Computed values

monoclinic ordered Mg0.4Cd0.6S0.2Se0.8 in No. 8 by PBEsol → volume 26.6 Å³ per atom
monoclinic SnY4PTe2 in No. 10, neutral P_Te center (site 2 of 2), 32-atom cell by HSE06 → density of states within about 0.4 eV of the Fermi level 0.235 states/eV per atom
tetragonal AuPtRhTi in No. 119, Ga_Au center, 1 in 8 by r2SCAN+SOC → substitution energy -1.43 eV
tetragonal Tl2PdBr4Cl2 in No. 139 by r2SCAN → formation energy -0.83 eV per atom
Hf4Zr2CN5 in C2/m, O substituting for N (site 2 of 3), 1 in 15 by MACE-MPA-0 (machine-learned potential) → substitution energy -1.51 eV
tetragonal ordered Hf0.5Zr0.25Ti0.25N in No. 123, Nb_Zr center, 1 in 4 by HSE06 → density of states within about 0.4 eV of the Fermi level 0.293 states/eV per atom
cubic RhPSe in No. 198 by r2SCAN → median energy of the optical transitions 3.361 eV
alpha-BiLi(110) slab, 7.1 Å film by optB86b-vdW → density of states within about 0.2 eV of the Fermi level 0.473 states/eV per atom
Cu3P in P63cm, neutral Cu vacancy (site 3 of 4), 24-atom cell, P-rich by HSE06 (remark: doubtful: it includes the strain energy of another functional's geometry) → formation energy -0.15 eV
brownmillerite Al2Ca2O5 by r2SCAN → calculated band gap 4.28 eV
trigonal GaIn2Te3 in No. 164, Sn_Ga center, 1 in 4 by r2SCAN → lattice constant a 4.366 Å, lattice constant c 10.67 Å, mean distance from the doped site to its 6 nearest neighbours 3.115 Å, change in volume per atom 2.230 %
Hf3Zr5C4S2O2 in Pm by vdW-DF2 (remark: doubtful: it includes the strain energy of another functional's geometry) → formation energy -1.63 eV per atom